Computed values

Calculations on a vacant O site (VO) in trigonal Ti$_{3}$Te$_{2}$O$_{12}$ (space group P321) with the study of a defect in HSE06 (with r2SCAN's lattice and size correction) yield a defect's donor level by HSE06, below the conduction-band bottom of 2.03 eV and a distance of the anion vacancy's deepest level from a band edge, by HSE06 of 1.81 eV.

Calculations on interstitial H (H$_{\mathrm{i}}$) in orthorhombic lithium calcium arsenide (LiCaAs) (space group Pnma) with the study of a defect in HSE06 (with r2SCAN+rVV10's lattice and size correction) yield a defect's donor level by HSE06, below the conduction-band bottom of 1.25 eV, a defect's acceptor level by HSE06, above the valence-band top of 0.55 eV, a defect's deepest level by HSE06, from the nearer band edge of 0.55 eV and a formation energy of interstitial H⁺ at the valence-band top, from H2 gas, by HSE06 of 1.07 eV.

With the study of a defect in HSE06 (in r2SCAN's lattice), we obtain for Co on the Ca site (CoCa) in triclinic Ca$_{5}$Zn$_{3}$Ge$_{4}$O$_{16}$ (space group P-1) a defect's donor level by HSE06, below the conduction-band bottom of 3.58 eV and a defect's deepest level by HSE06, from the nearer band edge of 1.08 eV.

With the study of a defect in HSE06 (with r2SCAN+rVV10's lattice and size correction), we obtain for Ca on the K site (CaK) in monoclinic K$_{2}$MgP$_{2}$S$_{6}$ (space group P2$_{1}$/c) a defect's donor level by HSE06, below the conduction-band bottom of 1.36 eV, a defect's acceptor level by HSE06, above the valence-band top of 2.86 eV and a defect's deepest level by HSE06, from the nearer band edge of 1.36 eV.

With the study of a defect in HSE06 (with r2SCAN's lattice and size correction), we obtain for F on the O site (FO) in tetragonal Sc$_{2}$Si$_{2}$O$_{7}$ (space group P4$_{1}$2$_{1}$2) a defect's donor level by HSE06, below the conduction-band bottom of 1.12 eV, a defect's acceptor level by HSE06, above the valence-band top of 5.45 eV and a defect's deepest level by HSE06, from the nearer band edge of 1.12 eV.

With the study of a defect in HSE06 (with r2SCAN's lattice and size correction), we obtain for interstitial H in 3C-SiC (space group F-43m) a defect's donor level by HSE06, below the conduction-band bottom of 0.46 eV, a defect's acceptor level by HSE06, above the valence-band top of 1.77 eV, a defect's deepest level by HSE06, from the nearer band edge of 0.46 eV and a formation energy of interstitial H⁺ at the valence-band top, from H2 gas, by HSE06 of 1.29 eV.

Calculations on interstitial H (H$_{\mathrm{i}}$) in tetragonal cesium silver scandium iodide (Cs$_{2}$AgScI$_{6}$) (space group I4/m) with the study of a defect in HSE06 (with r2SCAN's lattice and size correction) yield a defect's donor level by HSE06, below the conduction-band bottom of 1.15 eV, a defect's acceptor level by HSE06, above the valence-band top of 1.93 eV, a defect's deepest level by HSE06, from the nearer band edge of 1.15 eV and a formation energy of interstitial H⁺ at the valence-band top, from H2 gas, by HSE06 of 0.33 eV.

Calculations on a vacant N site (VN) in half-Heusler LiZnN with a hydrogen-like model (on r2SCAN's band mass) (remark: a hydrogen-like estimate) yield a defect's donor level by HSE06, below the conduction-band bottom of 0.01 eV.

Calculations on interstitial H (H$_{\mathrm{i}}$) in kesterite Cu$_{2}$ZnSiTe$_{4}$ with the study of a defect in HSE06 (with r2SCAN's lattice and size correction) yield a defect's donor level by HSE06, below the conduction-band bottom of 0.97 eV, a defect's acceptor level by HSE06, above the valence-band top of 0.45 eV, a defect's deepest level by HSE06, from the nearer band edge of 0.45 eV and a formation energy of interstitial H⁺ at the valence-band top, from H2 gas, by HSE06 of 1.49 eV.

With the study of a defect in HSE06 (with r2SCAN's lattice and size correction), we obtain for interstitial H (H$_{\mathrm{i}}$) in orthorhombic BeSiAs$_{2}$ (space group Pna2$_{1}$) a defect's donor level by HSE06, below the conduction-band bottom of 0.92 eV, a defect's acceptor level by HSE06, above the valence-band top of 0.62 eV, a defect's deepest level by HSE06, from the nearer band edge of 0.62 eV and a formation energy of interstitial H⁺ at the valence-band top, from H2 gas, by HSE06 of 1.46 eV.

With the study of a defect in HSE06 (with r2SCAN's lattice and size correction), we obtain for a vacant Te site (VTe) in orthorhombic Cs$_{3}$Cu$_{3}$Mg$_{2}$ZnTe$_{6}$ (space group Imm2) a defect's donor level by HSE06, below the conduction-band bottom of 1.47 eV and a distance of the anion vacancy's deepest level from a band edge, by HSE06 of 0.71 eV.

With the study of a defect in HSE06 (in r2SCAN's lattice), we obtain for Mn on the Ge site (MnGe) in tetragonal GeS$_{2}$ (space group I-42d) a defect's donor level by HSE06, below the conduction-band bottom of 3.51 eV, a defect's acceptor level by HSE06, above the valence-band top of 1.05 eV and a defect's deepest level by HSE06, from the nearer band edge of 1.60 eV.

Calculations on a vacant S site (VS) in monoclinic LiCuCdGeS$_{4}$ (space group Pc) with the study of a defect in HSE06 (with r2SCAN's lattice and size correction) yield a defect's donor level by HSE06, below the conduction-band bottom of 2.21 eV, a defect's acceptor level by HSE06, above the valence-band top of 2.44 eV and a distance of the anion vacancy's deepest level from a band edge, by HSE06 of 0.37 eV.

Calculations on interstitial H (H$_{\mathrm{i}}$) in monoclinic ordered Ba$_{0.125}$Sr$_{0.875}$ZnO$_{2}$ (space group Pm) with the study of a defect in HSE06 (with r2SCAN's lattice and size correction) yield a defect's donor level by HSE06, below the conduction-band bottom of 0.53 eV, a defect's acceptor level by HSE06, above the valence-band top of 3.29 eV, a defect's deepest level by HSE06, from the nearer band edge of 0.53 eV and a formation energy of interstitial H⁺ at the valence-band top, from H2 gas, by HSE06 of -1.48 eV.

With the study of a defect in HSE06 (with r2SCAN+rVV10's lattice and size correction), we obtain for interstitial H (H$_{\mathrm{i}}$) in orthorhombic GeSi$_{2}$C$_{3}$ (space group Cmc2$_{1}$) a defect's donor level by HSE06, below the conduction-band bottom of 1.52 eV, a defect's acceptor level by HSE06, above the valence-band top of 1.72 eV, a defect's deepest level by HSE06, from the nearer band edge of 1.52 eV and a formation energy of interstitial H⁺ at the valence-band top, from H2 gas, by HSE06 of 1.47 eV.

Calculations on a vacant O site (VO) in cubic lanthanum neodymium oxide (La$_{3}$NdO$_{6}$) (space group Ia-3) with the study of a defect in HSE06 (with r2SCAN's lattice and size correction) (remark: 4f levels left out) yield a defect's donor level by HSE06, below the conduction-band bottom of 0.67 eV and a distance of the anion vacancy's deepest level from a band edge, by HSE06 of 1.76 eV.

With a hydrogen-like model (on r2SCAN's band mass), we obtain for N vacancy in Li10Mg3Zn7N10 (space group P-4m2) (remark: a hydrogen-like estimate) a defect's donor level by HSE06, below the conduction-band bottom of 0.02 eV.

With the study of a defect in HSE06 (with r2SCAN+rVV10's lattice and size correction), we obtain for interstitial H (H$_{\mathrm{i}}$) in tetragonal cadmium beryllium telluride (CdBe$_{4}$Te$_{5}$) (space group I-4m2) a defect's donor level by HSE06, below the conduction-band bottom of 1.71 eV, a defect's acceptor level by HSE06, above the valence-band top of 0.73 eV, a defect's deepest level by HSE06, from the nearer band edge of 0.73 eV and a formation energy of interstitial H⁺ at the valence-band top, from H2 gas, by HSE06 of 1.43 eV.

Calculations on a H interstitial defect in HgBeTe2 (space group I-42d) with the study of a defect in HSE06 (with r2SCAN+rVV10's lattice and size correction) yield a defect's donor level by HSE06, below the conduction-band bottom of 0.87 eV, a defect's acceptor level by HSE06, above the valence-band top of 1.04 eV, a defect's deepest level by HSE06, from the nearer band edge of 0.87 eV and a formation energy of interstitial H⁺ at the valence-band top, from H2 gas, by HSE06 of 1.09 eV.

With the study of a defect in HSE06 (with r2SCAN's lattice and size correction), we obtain for a vacant O site (VO) in monoclinic BaLaMgSbO$_{6}$ (space group Pc) a defect's donor level by HSE06, below the conduction-band bottom of 2.37 eV and a distance of the anion vacancy's deepest level from a band edge, by HSE06 of 2.37 eV.

With the study of a defect in HSE06 (with r2SCAN+rVV10's lattice and size correction), we obtain for Ge on the As site (GeAs) in orthorhombic Al$_{5}$As$_{3}$S$_{3}$ (space group Pmc2$_{1}$) a defect's donor level by HSE06, below the conduction-band bottom of 2.96 eV, a defect's acceptor level by HSE06, above the valence-band top of 0.80 eV and a defect's deepest level by HSE06, from the nearer band edge of 0.80 eV.

With the study of a defect in HSE06 (with r2SCAN+rVV10's lattice and size correction), we obtain for I vacancy in Cu2HfI6 (space group Pc) a defect's donor level by HSE06, below the conduction-band bottom of 0.61 eV, a defect's acceptor level by HSE06, above the valence-band top of 2.48 eV and a defect's deepest level by HSE06, from the nearer band edge of 0.61 eV.

With the study of a defect in HSE06 (with r2SCAN's lattice and size correction), we obtain for a vacant Te site (VTe) in tetragonal lanthanum aluminum telluride (LaAl$_{3}$Te$_{6}$) (space group I422) a defect's donor level by HSE06, below the conduction-band bottom of 0.76 eV and a defect's deepest level by HSE06, from the nearer band edge of 0.86 eV.

Calculations on a vacant Se site (VSe) in monoclinic GeSe$_{2}$ (space group P2$_{1}$/c) with the study of a defect in HSE06 (with r2SCAN+rVV10's lattice and size correction) yield a defect's donor level by HSE06, below the conduction-band bottom of 1.96 eV, a defect's acceptor level by HSE06, above the valence-band top of 1.89 eV and a distance of the anion vacancy's deepest level from a band edge, by HSE06 of 0.31 eV.